Calculated properties

* MoPtNi2 (space group Pnma), Au substituting for Pt, 1 in 8: HSE12s density of states within about 0.4 eV of the Fermi level 0.520 states/eV per atom
* ZrMoSeTe3 (space group P3m1), neutral Te vacancy (site 3 of 3), 24-atom host supercell: DFT (LDA) (remark: doubtful: the average over energy may be far from the value at the Fermi level itself, and can even change the other way) density of states within about 0.4 eV of the Fermi level 0.300 states/eV per atom
* 2H-TaS2 (space group P63/mmc), Rh substituting for Ta, 1 in 8: vdW-DF3-opt1 (remark: doubtful: the cells may differ in a second way, such as a distortion that only some of them made, so their differences needn't come from the stated change) density of states within about 0.4 eV of the Fermi level 0.406 states/eV per atom
* Ca2RuZn3 (space group R-3m), Sr-on-Ca substitution, on 1 of 8 sublattice sites: optB86b-vdW density of states within about 0.4 eV of the Fermi level 0.532 states/eV per atom
* TaSn3S6Se2, neutral Sn vacancy (next to 6 S) in a sheet, 36-atom host supercell: WC density of states within about 0.4 eV of the Fermi level 0.272 states/eV per atom
* Ba3ZrRu2O9 (space group P63/mmc), Ag-on-Ru substitution, on 1 of 4 sublattice sites: r²SCAN+rVV10 density of states within about 0.4 eV of the Fermi level 0.476 states/eV per atom
* Sc8As4S3 (space group C2/m): DFT-r2SCAN density of states within about 0.4 eV of the Fermi level 0.420 states/eV per atom
* TaRuRhGa (space group I-4m2): DFT-HSE06 density of states within about 0.4 eV of the Fermi level 0.221 states/eV per atom
* TiCo6Al5 (space group Cmmm): DFT-PBEsol density of states within about 0.4 eV of the Fermi level 0.607 states/eV per atom, shear modulus (Hill average) 96.55 GPa, Young's modulus (Hill average) 248.7 GPa, Poisson's ratio (Hill average) 0.288, longitudinal speed of sound in a polycrystal 7.080 km/s, transverse speed of sound in a polycrystal 3.863 km/s
* TiNb2As (space group P1), neutral Nb-on-As antisite, 32-atom cell: optB88-vdW density of states within about 0.4 eV of the Fermi level 0.889 states/eV per atom
* Zr3Ta4C7 (space group P1), neutral Ta vacancy (site 3 of 4), 42-atom cell: DFT-r2SCAN density of states within about 0.4 eV of the Fermi level 0.236 states/eV per atom
* HfIrAl2 (space group Cmcm): DFT-PBEsol density of states within about 0.4 eV of the Fermi level 0.475 states/eV per atom
* Ti3InS6 (space group P-3m1): rVV10 density of states within about 0.4 eV of the Fermi level 0.445 states/eV per atom
* U4B3C5 (space group Pmm2): r²SCAN+SOC density of states within about 0.4 eV of the Fermi level 1.293 states/eV per atom
* Nb2ZnAl3 (space group P63/mmc): r²SCAN+SOC density of states within about 0.4 eV of the Fermi level 0.355 states/eV per atom
* Ti2MoGe2Si4 (space group C222): DFT-HSE06 density of states within about 0.4 eV of the Fermi level 0.241 states/eV per atom
* Mn2Ge (space group P63/mmc), Ga-on-Mn substitution (11-fold site), on 1 of 24 sublattice sites: DFT-PBEsol density of states within about 0.4 eV of the Fermi level 0.900 states/eV per atom, spin polarisation near the Fermi level -12.72 %, net spin moment of the cell 46.32 μB, largest spin moment on one atom 2.226 μB
* V3Mo3B4 (space group C2), Cr-on-vanadium substitution (6-fold site), on 1 of 9 sublattice sites: DFT-HSE06 density of states within about 0.4 eV of the Fermi level 0.339 states/eV per atom
* BaFeP (space group P4/nmm), neutral Ba vacancy, 24-atom host supercell: HSE12s density of states within about 0.4 eV of the Fermi level 0.540 states/eV per atom
* WPdNi4 (space group F-43m), neutral W vacancy, 24-atom cell: DFT-HSE06 density of states within about 0.4 eV of the Fermi level 0.561 states/eV per atom
* C54 TiSi2 (space group Fddd), Ca substituting for Ti, 1 in 12: DFT-PBEsol density of states within about 0.4 eV of the Fermi level 0.413 states/eV per atom
* W4Mo3CrC8 (space group Amm2), neutral Mo vacancy (site 3 of 3), 32-atom cell: r²SCAN+rVV10 density of states within about 0.4 eV of the Fermi level 0.287 states/eV per atom
* ordered Sn0.375Ge0.5625Si0.0625 (space group Cm): BEEF-vdW density of states within about 0.4 eV of the Fermi level 0.124 states/eV per atom
* CaCuO2 (space group P4/mmm): optPBE-vdW density of states within about 0.4 eV of the Fermi level 0.181 states/eV per atom
* Sc6GeAs2Te3 (space group P-1), neutral Te vacancy (site 1 of 2), 36-atom host supercell: SOGGA density of states within about 0.4 eV of the Fermi level 0.458 states/eV per atom
* TiWRu3Co3 (space group P-4m2): DFT-r2SCAN density of states within about 0.4 eV of the Fermi level 1.035 states/eV per atom
* Mo2P3 (space group P-6m2), neutral P vacancy (4-fold site), 35-atom host supercell: HISS density of states within about 0.4 eV of the Fermi level 0.219 states/eV per atom
* NpSi2 (space group C2/c), neutral Si self-interstitial, 24-atom host supercell: DFT-PBEsol density of states within about 0.4 eV of the Fermi level 1.733 states/eV per atom, spin polarisation near the Fermi level 3.29 %, net spin moment of the cell 0.653 μB, largest spin moment on one atom 3.337 μB
* Y2NiZn7 (space group P-4m2), neutral Ni-on-Zn antisite (site 1 of 5), 30-atom cell: DFT (LDA) density of states within about 0.4 eV of the Fermi level 0.607 states/eV per atom
* NaTi2TaO6 (space group R-3): N12 density of states within about 0.4 eV of the Fermi level 0.564 states/eV per atom
* Ni2AgCuAl6 (space group P3m1), neutral Ni vacancy (site 1 of 2), 40-atom cell: DFT (LDA) density of states within about 0.4 eV of the Fermi level 0.225 states/eV per atom
* TiCoNiGa (space group F-43m), W substituting for Ti, 1 in 8: DFT-PBEsol density of states within about 0.4 eV of the Fermi level 0.890 states/eV per atom, spin polarisation near the Fermi level -3.28 %, largest spin moment on one atom 0.518 μB